First-principles data

When W2AgYO8 (C2/m) is calculated with a learned potential, on slabs that it relaxed and DFT didn't, the mean surface energy of the equilibrium shape, from slabs that a learned potential relaxed and DFT didn't is 0.76 J/m², the share of the equilibrium shape on its main form of face, from slabs that a learned potential relaxed and DFT didn't is 48 %, the flatness of the equilibrium shape, from slabs that a learned potential relaxed and DFT didn't is 1.01, the elongation of the equilibrium shape, from slabs that a learned potential relaxed and DFT didn't is 1.2 and the sphericity of the equilibrium shape, from slabs that a learned potential relaxed and DFT didn't is 0.876.